We ran rev-vdW-DF2 on the reaction TaI5(g) + 14 AlH(CH3)2(g) → Al3Ta(s) + 15/2 Al(CH3)3(g) + 2 Al(CH3)2I(g) + 3/2 Al(CH3)I2(g) + 7 H2(g) (remark: this method missed its lab check, putting depositions too far uphill) and found that its electronic reaction energy ΔEr is -9.30 eV, its free energy of reaction, ΔGr, at 200 °C and a partial pressure of 1 bar for each gas is -9.55 eV, its free energy of reaction, ΔGr, at 300 °C and a partial pressure of 1 bar for each gas is -9.66 eV and its free energy of reaction, ΔGr, at 400 °C and a partial pressure of 1 bar for each gas is -9.78 eV.
We ran r2SCAN+rVV10//rev-vdW-DF2 on the reaction Ru(MeCp)2(g) + 5 H2(g) → Ru(s) + 6 C2H4(g) (remark: this method missed its lab check, putting depositions too far uphill) and found that its electronic reaction energy ΔEr is 1.26 eV, its free energy of reaction, ΔGr, at 200 °C and a partial pressure of 1 bar for each gas is 0.86 eV, its free energy of reaction, ΔGr, at 300 °C and a partial pressure of 1 bar for each gas is 0.66 eV and its free energy of reaction, ΔGr, at 400 °C and a partial pressure of 1 bar for each gas is 0.47 eV.